Relaxed structures from a DFT study of a Si dangling bond (backed by three Si) near the interface of HfO2 on Si(001)

They can include metastable forms and reference structures, such as a clean host or a free molecule. Learned potentials proposed many of the starting structures, and made any amorphous part.

A reaction's end (ClH4Hf39O90Si104, net moment 1 μB), relaxed in HSE06:
238
Lattice="10.8885 0 0 0 10.8885 0 -0.3885 -0.5417 31.6355" pbc="T T T"
O 1.33 9.331 0.185
O 1.192 4.125 0.31
Si 7.643 8.374 0.393
Si 0.166 10.463 0.418
Si 5.378 10.71 0.443
Si 2.405 3.05 0.56
Si 5.839 4.95 0.74
Si 10.873 5.168 0.672
Si 2.397 8.205 0.7
Si 7.454 3.163 0.764
Si 1.241 1.29 1.691
Si 9.334 9.455 1.701
Si 6.55 1.318 1.864
Si 9.312 4.004 1.941
Si 3.984 4.077 1.934
Si 6.704 6.778 1.898
Si 3.939 9.487 1.878
Si 1.15 6.725 1.976
Si 8.025 -0.045 3.115
Si 10.732 2.574 3.148
Si 2.56 -0.008 3.176
Si 5.287 8.102 3.223
Si 10.633 8.127 3.2
Si 5.224 2.633 3.287
Si 2.596 5.415 3.269
Si 8.055 5.451 3.294
Si 9.365 1.273 4.539
Si 1.201 3.985 4.518
Si 1.165 9.494 4.51
Si 6.675 9.486 4.517
Si 3.882 1.287 4.623
Si 6.636 4.038 4.564
Si 3.922 6.776 4.613
Si 9.391 6.777 4.648
Si 5.299 -0.076 5.901
Si 10.708 -0.071 5.912
Si 2.531 2.664 5.939
Si 8.011 2.657 5.888
Si 5.276 5.386 5.937
Si 10.766 5.365 5.905
Si 2.523 8.134 5.9
Si 7.993 8.138 5.93
Si 9.378 4.016 7.239
Si 3.918 9.463 7.244
Si 1.172 1.296 7.269
Si 6.649 1.295 7.261
Si 3.909 4.02 7.29
Si 1.21 6.734 7.276
Si 6.641 6.761 7.268
Si 9.359 9.468 7.295
Si 2.559 -0.066 8.584
Si 7.994 -0.062 8.644
Si 5.283 2.646 8.623
Si 10.716 2.667 8.615
Si 8.023 5.388 8.578
Si 5.258 8.099 8.611
Si 10.718 8.084 8.625
Si 2.558 5.38 8.654
Si 6.669 4.039 9.929
Si 1.22 9.453 9.941
Si 3.899 1.272 9.963
Si 9.368 1.315 9.973
Si 1.185 4.003 10
Si 3.935 6.737 9.994
Si 9.364 6.711 9.982
Si 6.604 9.453 9.981
Si -0.129 -0.06 11.274
Si 5.236 -0.075 11.344
Si 2.548 2.615 11.336
Si 8.02 2.707 11.301
Si 5.305 5.349 11.311
Si 7.949 8.044 11.302
Si 2.569 8.111 11.321
Si 10.727 5.368 11.366
Si 9.344 9.463 12.522
Si 6.593 1.385 12.591
Si 3.957 3.962 12.644
Si 1.202 1.248 12.723
Si 9.367 4.011 12.744
Si 1.248 6.734 12.677
Si 6.621 6.683 12.727
Si 3.889 9.442 12.744
Si 7.992 -0.005 13.772
Si 10.692 8.133 13.887
Si 2.666 5.35 13.996
Si 2.554 -0.079 14.149
Si -0.125 2.636 14.076
Si 5.28 2.654 14.084
Si 7.968 5.325 14.124
Si 5.245 8.045 14.072
Si 6.688 9.551 15.127
Si 9.262 1.257 15.261
Si 9.415 6.763 15.283
Si 1.352 3.971 15.366
Si 1.114 9.388 15.392
Si 3.978 1.261 15.513
Si 3.989 6.623 15.523
Si 6.603 3.981 15.559
Si 1.915 7.376 16.227
Si 8.126 8.324 16.424
Si 0.172 5.626 16.474
Si 10.336 10.561 16.57
Si 5.56 -0.039 16.716
Si 7.707 2.257 16.723
Si 2.914 2.908 16.83
Si 5.153 5.149 17.072
O 9.2 9.443 17.199
O 6.656 1.082 17.255
O 7.007 7.645 17.337
O 4.01 3.988 17.487
H 8.398 2.795 17.915
O 10.551 5.075 17.893
O 10.593 0.399 18.021
H 1.503 6.957 17.988
O 5.011 9.908 17.953
O 2.297 2.272 18.19
O 5.715 5.734 18.487
Hf 5.971 8.031 19.018
Cl 1.133 7.033 19.328
Hf 9.226 10.261 19.333
O 7.708 9.021 19.419
Hf 1.011 1.415 19.47
O 3.925 7.944 19.557
O 1.678 10.316 19.578
Hf 3.689 10.038 19.732
O 10.63 2.885 19.827
O 8.093 0.929 19.884
O 4.369 1.096 19.934
Hf 10.156 4.919 19.871
O 8.634 6.214 19.877
O 5.996 3.055 20.066
Hf 3.973 3.188 20.288
Hf 6.84 4.985 20.448
O 10.063 8.828 20.426
O 2.484 4.551 20.52
O 8.553 3.843 20.594
O 5.493 9.756 20.638
O 6.514 7.124 20.695
O 10.489 0.437 20.788
Hf 6.27 0.897 20.806
O 2.12 1.996 21.069
O 4.811 5.093 21.068
Hf 3.318 6.646 21.142
Hf 8.345 7.879 21.195
Hf 9.226 2.081 21.361
Hf 0.858 9.637 21.544
O 0.308 5.32 21.564
O 2.968 10.126 21.657
O 1.544 7.741 21.8
O 7.586 9.963 21.929
O 7.341 1.978 22.186
O 4.091 2.894 22.286
Hf 1.616 3.862 22.289
O 4.428 7.702 22.301
O 6.911 4.996 22.49
O 9.126 6.438 22.47
O -0.248 2.862 22.589
O 5.252 0.509 22.67
Hf 3.194 0.916 22.782
Hf 5.667 9.162 22.788
O 3.037 5.465 22.948
O 10.205 8.811 22.966
Hf 0.145 6.814 23.059
Hf 5.031 4.566 23.243
O 7.38 8.009 23.247
O 1.103 -0.171 23.28
O 9.219 0.797 23.45
O 2.021 2.318 23.679
Hf 8.601 9.795 23.752
Hf 7.831 6.047 24.045
Hf 0.201 1.522 24.113
Hf 6.793 1.533 24.098
O 0.862 5.081 24.088
O 6.057 3.304 24.392
O 3.303 -0.209 24.524
O 5.73 6.034 24.529
O 1.636 7.748 24.452
O 6.644 10.4 24.485
O 4.947 8.623 24.774
O 9.929 6.68 24.887
Hf 2.617 6.005 24.974
O 3.693 4.261 25.111
O 8.549 4.46 25.245
Hf 1.665 9.609 25.307
O 5.114 1.404 25.598
O 0.251 2.891 25.573
O 8.842 9.643 25.741
O 0.721 0.435 25.814
O 7.98 1.541 25.795
Hf 10.514 4.834 25.803
O 7.642 7.088 25.857
Hf 4.806 10.326 25.902
Hf 5.664 7.294 26.121
Hf 4.357 3.02 26.46
O 3.663 6.838 26.521
O 1.42 5.662 26.579
Hf 9.401 7.804 26.6
O 0.331 8.757 26.767
O 3.07 9.514 26.8
Hf 7.792 3.314 26.862
O 5.931 4.197 26.929
O 6.217 9.219 27.072
Hf 8.017 -0.103 27.34
Hf 0.476 1.85 27.386
O 2.496 2.722 27.383
O 9.771 3.412 27.38
O 9.898 6.022 27.541
O 9.826 0.519 27.897
O 4.504 0.353 27.951
O 7.108 1.728 28.055
Hf 2.333 6.671 28.144
O 6.11 6.752 28.132
O 8.895 8.926 28.245
O 1.44 0.236 28.569
O 3.671 5.297 28.718
Hf -0.062 9.744 28.708
O 4.728 2.966 28.792
O 7.825 4.352 28.757
Hf 3.133 9.946 28.806
Hf 5.855 4.906 28.903
Hf 10.079 4.646 29.044
O 1.658 8.478 29.006
O 0.52 2.998 29.116
O 6.937 -0.423 29.204
Hf 2.491 3.637 29.199
O 1.198 5.381 29.216
Hf 6.374 8.5 29.192
Hf 5.643 1.185 29.298
O 4.397 8.483 29.277
O 7.486 7.36 30.503
O 10.223 10.241 30.545
O 4.46 -0.005 30.68
O 2.766 2.42 30.762
O 5.374 4.839 30.823
H 7.281 2.284 30.923
O 9.774 5.104 30.947
H 2.657 6.989 31.179
O 6.106 9.022 31.606

A reaction's end (ClH4Hf39O90Si104, net moment 1 μB), relaxed in HSE06:
238
Lattice="10.8885 0 0 0 10.8885 0 -0.3885 -0.5417 31.6355" pbc="T T T"
O 1.342 9.363 0.184
O 1.19 4.147 0.305
Si 7.642 8.396 0.403
Si 0.167 10.486 0.407
Si 5.373 10.722 0.45
Si 2.406 3.078 0.56
Si 5.835 4.975 0.741
Si 10.872 5.193 0.662
Si 2.397 8.231 0.712
Si 7.449 3.188 0.769
Si 1.236 1.321 1.686
Si 9.333 9.489 1.705
Si 6.541 1.345 1.867
Si 9.308 4.039 1.941
Si 3.977 4.113 1.94
Si 6.696 6.805 1.903
Si 3.934 9.515 1.893
Si 1.14 6.755 1.978
Si 8.023 -0.009 3.121
Si 10.731 2.611 3.148
Si 2.553 0.029 3.18
Si 5.286 8.135 3.234
Si 10.63 8.161 3.208
Si 5.219 2.668 3.293
Si 2.59 5.453 3.279
Si 8.052 5.485 3.298
Si 9.361 1.316 4.544
Si 1.193 4.023 4.528
Si 1.16 9.535 4.517
Si 6.67 9.525 4.528
Si 3.873 1.327 4.632
Si 6.63 4.078 4.571
Si 3.915 6.819 4.624
Si 9.381 6.816 4.657
Si 5.294 -0.031 5.912
Si 10.705 -0.026 5.92
Si 8.009 2.705 5.897
Si 5.271 5.43 5.947
Si 10.755 5.404 5.918
Si 2.523 8.187 5.913
Si 7.988 8.18 5.944
Si 2.526 2.708 5.952
Si 1.164 1.343 7.284
Si 6.644 1.347 7.268
Si 3.903 4.069 7.303
Si 9.366 4.063 7.264
Si 1.202 6.785 7.278
Si 6.632 6.808 7.285
Si 3.913 9.518 7.269
Si 9.354 9.517 7.305
Si 2.556 -0.002 8.613
Si 5.283 2.701 8.636
Si 10.71 2.711 8.638
Si 8.009 5.44 8.606
Si 10.715 8.132 8.633
Si 5.255 8.15 8.635
Si 7.99 -0.005 8.652
Si 2.55 5.44 8.657
Si 3.897 1.353 9.992
Si 9.357 1.359 10
Si 1.178 4.07 10.005
Si 6.65 4.093 9.964
Si 3.921 6.789 10.013
Si 9.358 6.772 9.998
Si 1.214 9.5 9.954
Si 6.604 9.519 9.995
Si -0.132 -0.024 11.295
Si 8.015 2.764 11.328
Si 7.955 8.119 11.319
Si 2.562 8.167 11.345
Si 5.233 -0.011 11.358
Si 2.556 2.727 11.361
Si 5.273 5.406 11.35
Si 10.714 5.419 11.379
Si 6.58 1.448 12.615
Si 9.359 9.499 12.58
Si 1.206 1.332 12.688
Si 1.235 6.781 12.693
Si 6.61 6.756 12.718
Si 3.915 4.074 12.752
Si 9.362 4.072 12.774
Si 3.884 9.51 12.758
Si 8.001 0.068 13.791
Si 10.693 8.127 13.945
Si 2.553 0.035 14.12
Si -0.1 2.693 14.078
Si 5.268 2.717 14.128
Si 7.95 5.41 14.123
Si 2.603 5.474 14.127
Si 5.249 8.114 14.08
Si 6.698 9.613 15.129
Si 9.259 1.358 15.267
Si 1.085 9.516 15.317
Si 9.406 6.764 15.359
Si 1.311 4.017 15.456
Si 3.981 1.303 15.562
Si 6.599 4.074 15.566
Si 3.976 6.775 15.603
Si 8.106 8.353 16.421
Si 10.304 -0.259 16.543
Si 10.396 5 16.517
Si 7.724 2.369 16.729
Si 2.457 8.233 16.657
Si 5.62 0.016 16.753
Si 2.912 2.953 16.88
Si 5.143 5.22 17.09
O 6.682 1.177 17.249
O 9.178 9.493 17.179
O 6.98 7.668 17.323
H 3.144 9.291 17.431
O 4.014 4.043 17.509
H 8.398 2.877 17.945
O 10.591 0.418 18.013
Cl 1.273 7.24 18.018
O 5.185 9.967 18.036
O 10.45 4.949 18.106
O 2.34 2.329 18.277
O 5.724 5.758 18.52
Hf 5.994 8.007 19.042
Hf 9.244 10.208 19.309
O 7.745 8.95 19.428
Hf 0.998 1.386 19.466
O 3.921 7.9 19.551
O 1.674 10.302 19.55
Hf 3.686 9.996 19.696
O 8.085 0.856 19.908
O 10.548 2.77 19.879
O 8.552 6.118 19.883
O 4.328 1.056 19.959
Hf 10.033 4.779 20.031
O 5.964 3.004 20.057
Hf 3.938 3.155 20.241
O 10.113 8.725 20.322
O 2.481 4.548 20.495
Hf 6.806 4.943 20.471
O 5.484 9.715 20.643
O 8.47 3.734 20.721
O 10.491 0.339 20.785
Hf 6.244 0.867 20.794
O 6.51 7.12 20.755
O 2.09 1.966 21.072
O 4.803 5.054 21.064
Hf 3.326 6.613 21.123
Hf 8.38 7.833 21.189
Hf 9.213 1.946 21.425
O 0.35 5.264 21.546
Hf 0.858 9.563 21.48
O 1.518 7.631 21.589
O 2.947 10.057 21.62
O 7.61 9.875 21.907
O 7.302 1.894 22.218
O 4.039 2.876 22.26
Hf 1.654 3.804 22.294
O 4.406 7.658 22.32
O 9.137 6.327 22.431
O 6.882 4.931 22.517
O -0.229 2.814 22.588
O 5.229 0.45 22.661
Hf 3.187 0.845 22.745
Hf 5.693 9.09 22.762
O 3.029 5.441 22.932
O 10.179 8.72 22.86
Hf 0.157 6.752 23.004
Hf 4.997 4.534 23.238
O 1.09 -0.256 23.265
O 7.419 7.946 23.257
O 9.262 0.736 23.388
O 2.041 2.244 23.684
Hf 8.614 9.742 23.726
Hf 7.836 5.994 24.035
Hf 0.222 1.469 24.102
Hf 6.739 1.476 24.12
O 0.867 5.038 24.07
O 5.931 3.232 24.434
O 1.627 7.726 24.352
O 6.674 10.343 24.44
O 3.308 -0.276 24.498
O 5.736 5.981 24.532
O 9.933 6.638 24.85
O 4.975 8.57 24.767
Hf 2.609 5.999 24.954
O 3.655 4.253 25.089
O 8.55 4.405 25.232
Hf 1.662 9.571 25.271
O 5.116 1.312 25.616
O 0.26 2.849 25.557
O 8.864 9.6 25.714
O 0.74 0.393 25.803
O 7.981 1.505 25.764
Hf 10.521 4.792 25.78
O 7.658 7.03 25.856
Hf 4.785 10.25 25.907
Hf 5.684 7.24 26.118
Hf 4.396 3.002 26.387
O 3.662 6.823 26.497
O 1.414 5.66 26.554
Hf 9.42 7.759 26.578
O 0.35 8.706 26.738
O 3.058 9.478 26.794
Hf 7.814 3.273 26.872
O 5.953 4.168 26.915
O 6.23 9.174 27.062
Hf 8.027 -0.15 27.321
O 2.532 2.686 27.348
Hf 0.501 1.816 27.371
O 9.792 3.376 27.371
O 9.906 5.98 27.521
O 9.837 0.485 27.867
O 4.513 0.292 27.957
O 7.122 1.681 28.033
Hf 2.344 6.65 28.126
O 6.122 6.716 28.134
O 8.916 8.892 28.219
O 1.447 0.207 28.56
O 3.69 5.27 28.685
Hf -0.058 9.713 28.697
O 4.751 2.931 28.786
O 7.836 4.308 28.754
Hf 3.131 9.916 28.811
Hf 5.864 4.867 28.9
Hf 10.111 4.616 29.032
O 1.652 8.447 28.998
O 0.552 2.967 29.094
O 6.952 -0.463 29.19
Hf 2.527 3.605 29.165
O 1.221 5.35 29.19
Hf 6.367 8.468 29.189
Hf 5.653 1.145 29.282
O 4.389 8.442 29.269
O 7.49 7.372 30.516
O 10.226 10.236 30.525
O 4.457 -0.02 30.671
O 2.776 2.436 30.766
O 5.374 4.847 30.817
H 7.275 2.306 30.928
O 9.789 5.114 30.922
H 2.662 7.011 31.195
O 6.099 9.032 31.615
